First-principles data

| Compound | Space group | Functional | Formation energy [eV/atom] |
|---|---|---|---|
| tetragonal Cd₄PoTe₃ | I4̄2m | r2SCAN+rVV10 | -0.5 |